[r2SCAN meta-GGA] MgAg3ZnAl [Cmcm]: Drude plasma frequency = 7.54 eV, rms Fermi velocity ⟨v_F²⟩^(1/2) = 12.0 ×10⁵ m/s, ρ·λ = 10.7 ×10⁻¹⁶ Ω m², minimum plasma energy ħω_p = 7.45 eV, ħω_p (max) = 7.67 eV, ρλ product along the best axis = 10.4 ×10⁻¹⁶ Ω m²
[r2SCAN meta-GGA] Au13Mg3 [P4mm, No. 99]: Drude plasma frequency = 5.96 eV, rms Fermi velocity ⟨v_F²⟩^(1/2) = 9.85 ×10⁵ m/s, ρ·λ = 14.2 ×10⁻¹⁶ Ω m², minimum plasma energy ħω_p = 5.21 eV, ħω_p (max) = 6.31 eV, ρλ product along the best axis = 13.0 ×10⁻¹⁶ Ω m²
[r2SCAN meta-GGA] Sn3Rh4MgBa2 [P-4m2, No. 115]: Drude plasma frequency = 3.41 eV, rms Fermi velocity ⟨v_F²⟩^(1/2) = 4.75 ×10⁵ m/s, ρ·λ = 20.4 ×10⁻¹⁶ Ω m², minimum plasma energy ħω_p = 3.08 eV, ħω_p (max) = 3.56 eV, ρλ product along the best axis = 18.2 ×10⁻¹⁶ Ω m²
[r2SCAN meta-GGA] Sn2Pd9Fe [P4/mmm, No. 123]: Drude plasma frequency = 3.27 eV, rms Fermi velocity ⟨v_F²⟩^(1/2) = 3.71 ×10⁵ m/s, ρ·λ = 20.5 ×10⁻¹⁶ Ω m², minimum plasma energy ħω_p = 3.09 eV, ħω_p (max) = 3.36 eV, ρλ product along the best axis = 20.1 ×10⁻¹⁶ Ω m²